[SevenNet-0 (machine-learned potential)] TiNbMo6 [#123], neutral Ti antisite on the Nb site (Ti_Nb), 32-atom supercell, referenced to the pure elements: defect formation enthalpy ΔH_f = -0.33 eV
[EAM (force field)] ZrNi8 [#139]: bulk modulus = 168 GPa
[TM] W2IrRh, (110) film, about 8 Å thick: density of states within about 0.2 eV of the Fermi energy = 0.958 states/eV per atom
[r2SCAN meta-GGA] ScIn3GaN5 (100) surface [#44], thickness t = 6.9 Å (remark: doubtful: the cells may differ in a second way, such as a distortion that only some of them made, so their differences needn't come from the stated change): surface energy = 1.47 J m⁻²
[PET-OMAD-S+D3(BJ) (machine-learned potential)] Cs2CaZn2Se4 [#12]: formation energy per atom = -1.22 eV/atom
[HSE06 hybrid DFT] Bi5Sb7 (010) surface [#8], thickness t = 13.2 Å (remark: doubtful: it includes the strain energy of another functional's geometry): surface energy = 0.44 J m⁻²
[HSE06 hybrid DFT] Ti4Nb2Mo, (001) surface slab, film thickness ca. 12 Å, Miller–Bravais indices {11-20} in the hexagonal parent, Cr substitution at the outermost Nb positions: density of states within about 0.2 eV of the Fermi energy = 0.898 states/eV per atom
[GAM] Bi3Se4 [#166]: density of states within about 0.4 eV of the Fermi energy = 0.376 states/eV per atom
[DFT (PBEsol)] Sn6SiGe7 [#160]: formation energy per atom = 0.08 eV/atom
[GAM] Rb2Zn2OS2 [#12], neutral Rb vacancy (V_Rb), 28-atom supercell, referenced to the pure elements (remark: doubtful: it includes the strain energy of another functional's geometry): defect formation enthalpy ΔH_f = 2.75 eV
[r2SCAN meta-GGA] L21 TaCo2Al, Sc incorporated on the Ta sublattice (Sc_Ta), 1/8 substitution: density of states within about 0.4 eV of the Fermi energy = 0.274 states/eV per atom, DOS spin polarization near E_F = 93.51 %, total magnetization of the cell = 14 μB, maximum atom-resolved spin moment = 1.113 μB
[TM] RhPtCu4 [P4/mmm], (110) surface, 7.7 Å film: workfunction = 5.02 eV
[DFT (PBEsol)] Bi3SbW2O12 [#8] (remark: doubtful): electron band mass = 1.84 mₑ
[HSE06 hybrid DFT] GeSbTe3 [P21/m], sheet, 1 layer (remark: doubtful: it includes the strain energy of another functional's geometry): formation energy per atom = -0.04 eV/atom
[DFT (PBEsol)] TaV2W2Si10 [#139], Mo incorporated on the W sublattice (Mo_W), x_Mo = 12.5%: density of states within about 0.4 eV of the Fermi energy = 0.287 states/eV per atom
[WC] elemental silicon (001) surface [#11], 15.7 Å slab, dangling bonds saturated with H (remark: doubtful: it includes the strain energy of another functional's geometry): γ (relative to bulk and molecular H2) = 0.136 J m⁻²
[r2SCAN meta-GGA] aluminum(III) oxide [#60], Ge incorporated on the Al sublattice (Ge_Al), 1/16 substitution (remark: doubtful: the cell isn't fully relaxed): total magnetization of the cell = 1 μB, maximum atom-resolved spin moment = 0.248 μB
[DFT (PBEsol)] neptunium diarsenide (100) surface [#129], thickness t = 5.9 Å: total magnetic moment per atom = 0.97 μB/atom
[DFT-LDA] TiCoSi4 [R-3m], (11-20) surface, 7.2 Å film: workfunction = 4.75 eV
[PET-OMAD-S (machine-learned potential)] BaCu2InS4 [#121], neutral In antisite on the Ba site (In_Ba), 32-atom supercell, referenced to the pure elements: defect formation enthalpy ΔH_f = 3.98 eV
[PBE0] MgZn2Te3 [Cc]: calculated maximum bandgap in the neighbourhood of the Fermi energy = 3.116 eV, calculated HOMO-LUMO energy gap ΔE_HL = 3.116 eV
[HISS] VW2Si6 (001) surface [#21], thickness t = 19.3 Å: calculated E_g = 0.00 eV
[SevenNet-0 (machine-learned potential)] Fe3Pd4Ni2 [C2/m]: G_VRH = 36.49 GPa, isotropic Young's modulus in the Voigt–Reuss–Hill (VRH) scheme = 101.5 GPa, maximum zone-centre vibrational frequency of the computational cell = 206.2 cm^-1, Voigt-Reuss-Hill Poisson ratio ν_VRH = 0.391, longitudinal sound velocity v_l (polycrystalline) = 4.559 km/s, polycrystalline shear wave velocity = 1.925 km/s
[MACE-MPA-0+D3(BJ) (machine-learned potential)] BaMg2P2O8 [#147]: formation energy per atom = -2.92 eV/atom